Simulation summary

compound, space group, functional, remark, result
CaAu₂Zn₃, P6/mmm, "Eliashberg theory (on r2SCAN's linear response, with PBEsol's spin-orbit correction)", -, "clean-limit coherence length (r2SCAN, with any SOC correction) 340 nm; product λ⟨ω²⟩ of EPC constant and mean square phonon frequency in r2SCAN, with any SOC correction 81 meV²; logarithmic average phonon frequency ω_log in r2SCAN, including any spin-orbit correction 9.3 meV"
Sr₂Ge₃O₈, C2/m, r2SCAN0, without LO-TO splitting, highest optical phonon frequency at Γ 750 cm-1
ScTaC, Pmmn, r²SCAN, -, twice the first moment of the Eliashberg function α²F(ω) in r2SCAN 433 meV²; logarithmic average phonon frequency ω_log in r2SCAN 26.1 meV
Na₃Cu₂FeO₆, C2/m, "Meep, on r2SCAN+U with the gap of HSE06", -, wire-grid extinction ratio (ER) at λ = 248 nm 7.8 dB; transmittance of the wire-grid polariser at a wavelength of 248 nm 40 %
Ti₃ZnN, Cmcm, r2SCAN+rVV10, -, formation energy -1.04 eV atom⁻¹
AgBr₂, P1̄, r2SCAN+rVV10, -, compression modulus 20 GPa
Pd5Au2, C2/m, "r2SCAN, intrinsic part, bands filled at 300 K", without its moments, spin Hall conductivity (r2SCAN) 827 ħ/e S/cm; SHC for spin along the spin-current direction (r2SCAN) 172 ħ/e S/cm
Hf3ZrN4, P-6m2, r2SCAN with the coupling to phonons, -, r2SCAN Sommerfeld coefficient 1.61 mJ/(mol K²)